Calculated properties

Task: estimate the detailed balance with unit sticking on RPBE//rev-vdW-DF2 result for Al(C2H5)Br2 adsorbed on Al-terminated Al3Ta(110) (remark: the same calculation in rev-vdW-DF2 missed its lab check on binding energies).
Answer: desorption rate constant at 200 °C, log10(k/s⁻¹) 6.0, desorption rate constant at 300 °C, log10(k/s⁻¹) 8.0 and desorption rate constant at 400 °C, log10(k/s⁻¹) 9.4

Task: estimate the detailed balance with unit sticking on r2SCAN+rVV10//rev-vdW-DF2 result for adsorbed C₂H₄ on Si–Ti-terminated C54-TiSi₂(131) (lattice constants ordered a < b < c) (remark: the same calculation in rev-vdW-DF2 missed its lab check on binding energies).
Answer: desorption rate constant at 200 °C, log10(k/s⁻¹) 1.8, desorption rate constant at 300 °C, log10(k/s⁻¹) 4.5 and desorption rate constant at 400 °C, log10(k/s⁻¹) 6.4